First-principles data

Task: estimate the r²SCAN result for Ca2HfSnO6 (R3, no. 146).
Answer: computed band gap 4.31 eV

Experimentally, BN (phase not stated) has a band gap of 6.4 eV (300 K, indirect).
Task: estimate the DD-RSH-CAM result for BN (Imm2, no. 44).
Answer: computed band gap 4.67 eV

Task: estimate the r²SCAN result for TaOBr3 (P42/mnm, no. 136).
Answer: bulk modulus 19 GPa

Q: What does r²SCAN give for RaVO3 (P63/mmc)?
A: The net moment is 0.20 μB/atom.

Task: estimate the r2SCAN+U result for Fe2Ga2As2O9 (Pbam).
Answer: bulk modulus 89 GPa

Q: What does r2SCAN+U+rVV10 give for MgNiO2 (R-3m, no. 166)?
A: The computed band gap is 3.93 eV.

Q: What does r²SCAN give for Li4SiSb3 (Im-3m, no. 229)?
A: The contrast of the reflectance between polarisations at 532 nm is 0 points.

Task: estimate the r²SCAN result for the (201) surface of LaAcAl2O6 (P4/mmm).
Answer: surface energy 1.64 J/m2